Computed values

crystal & space group & case & method & ionization energy [eV] \\
\hline
PdSe6I2 & No. 2 & sheet, 2-layer-thick film & rVV10 & 5.51 \\
Ga5N2As2Sb & No. 160 & (11-20) facet, slab thickness = 5.6 Å & HSE06 & 5.26 \\
K2W2O7 & P21/c & (010) surface, 13.7 Å film & BEEF-vdW & 5.68 \\
K2HgTe2 & C2/m & (110) surface, 14.6 Å film & MS-PBEl & 3.43 \\